Calculated properties

Within HSE, Rb2PbF2I4 (I4/mmm) is found to have a formation energy of -1.40 eV/atom. Within r²SCAN, orthorhombic HMnOBr (Cmc21) is found to have a formation energy of -1.41 eV/atom. Within r²SCAN, NaGaAs (C2/m) is found to have a formation energy of -0.51 eV/atom. trigonal Hf2O (P-3m1) was studied in HSE, where its formation energy equals -1.83 eV/atom. tetragonal MgInGaTe4 (I-4) was studied in MACE-MPA-0 (machine-learned potential), where its formation energy equals -0.52 eV/atom. K2MoBr5I (I4mm) was studied in r²SCAN, where its formation energy equals -1.36 eV/atom. orthorhombic BaSrSn4O6 (Amm2) was studied in optB88-vdW (remark: doubtful: it includes the strain energy of another functional's geometry), where its formation energy equals -2.00 eV/atom. monoclinic Ru2SiGe (P21) was studied in SevenNet-0 (machine-learned potential), where its formation energy equals -0.51 eV/atom. triclinic Li4SiGeS6 (P1) was studied in r²SCAN, where its formation energy equals -1.14 eV/atom. rhombohedral La2GaNiO6 (R-3) was studied in GGA-PBEsol, where its formation energy equals -2.51 eV/atom. Within RPA@r2SCAN, cubic TlPdF3 (Pm-3m) is found to have a formation energy of -1.45 eV/atom. Within HSE, CoFe2Se4 (C2/m) (remark: doubtful) is found to have a formation energy of -0.41 eV/atom. rhombohedral Ca3Ni7SiGe (R-3m) (R-3m order with 100% unlike pairs) was studied in HSE (remark: doubtful: it includes the strain energy of another functional's geometry), where its formation energy equals -0.31 eV/atom. monoclinic Hf2V (C2/m) was studied in r²SCAN, where its formation energy equals 0.11 eV/atom. FeSn2 (Fddd) was studied in PET-OMat-S (machine-learned potential), where its formation energy equals 0.00 eV/atom. Within MACE-MPA-0 (machine-learned potential), orthorhombic RuW3Ni2Co2Al8 (Fmmm) (remark: doubtful: it relaxed to a cell whose proportions differ from the given one's by over 8%) is found to have a formation energy of -0.33 eV/atom. tetragonal YSc2InC (P4/mmm) was studied in SevenNet-0 (machine-learned potential), where its formation energy equals -0.65 eV/atom. Within GGA-PBEsol, monoclinic TaNbAsSb (Cm) is found to have a formation energy of -0.38 eV/atom. Within r²SCAN, Sc2In2Al3As7 (Cm) is found to have a formation energy of -0.54 eV/atom. cubic Zr6AuZn (Pm-3) was studied in r²SCAN, where its formation energy equals -0.26 eV/atom. monoclinic Mo4Rh8Co3Ni (Cm) was studied in GGA-PBEsol, where its formation energy equals -0.18 eV/atom. rhombohedral Y8AlSb3Te4 (R-3m) was studied in GGA-PBEsol, where its formation energy equals -1.20 eV/atom. Within r2SCAN+rVV10, rhombohedral LiZnSeH (R-3m) (remark: doubtful: it includes the strain energy of another functional's geometry) is found to have a formation energy of -0.65 eV/atom. Within GGA-PBEsol, orthorhombic Cd3MgS3Se (Amm2) is found to have a formation energy of -0.79 eV/atom. GaAl2Bi3 (P3m1) was studied in GGA-PBEsol, where its formation energy equals 0.09 eV/atom. Within LAK, Hg2Cd3S4Te (R3m) (remark: doubtful: it includes the strain energy of another functional's geometry) is found to have a formation energy of -0.54 eV/atom. Within GGA-PBEsol, tetragonal Ti6InGaN2 (P4/mmm) is found to have a formation energy of -1.06 eV/atom. tetragonal Ca2TaIr4Si3 (P-4m2) was studied in HSE, where its formation energy equals -0.91 eV/atom. Within rev-vdW-DF2, tetragonal Cu5Zn4In (P4/mmm) (remark: doubtful: it includes the strain energy of another functional's geometry) is found to have a formation energy of -0.04 eV/atom. Within GGA-PBEsol, cubic Cs3ScF6 (Fm-3m) is found to have a formation energy of -3.30 eV/atom. orthorhombic Pd2Bi (Cmc21) was studied in MACE-MPA-0 (machine-learned potential), where its formation energy equals -0.24 eV/atom. When HgSe (F-43m) is measured, the formation enthalpy is -10.4 kcal/mol, or -0.225 eV/atom (298 K). rock salt HgSe was studied in GGA-PBEsol, where its formation energy equals -0.12 eV/atom.